Calculated properties

1. ZnMnO$_2$ (space group Pna2$_1$): r2SCAN+U principal EFG component V$_{zz}$ at the Zn site 0.47 ×10²¹ V/m², Zn-site field-gradient asymmetry parameter 0.07, magnitude of the Zn quadrupole coupling constant 1.37 MHz, maximum zinc nuclear quadrupole resonance (NQR) frequency 0.411 MHz, principal EFG component V$_{zz}$ at the Mn site -0.53 ×10²¹ V/m², Mn-site field-gradient asymmetry parameter 0.85
2. Cs$_2$Mn(AsO$_4$)(CO$_3$) (space group P2$_1$/m): r2SCAN+U principal EFG component V$_{zz}$ at the Cs site 6.09 ×10²¹ V/m², Cs-site field-gradient asymmetry parameter 0.70, magnitude of the Cs quadrupole coupling constant 0.505 MHz, maximum cesium nuclear quadrupole resonance (NQR) frequency 0.103 MHz, principal EFG component V$_{zz}$ at the Mn site 4.57 ×10²¹ V/m², Mn-site field-gradient asymmetry parameter 0.51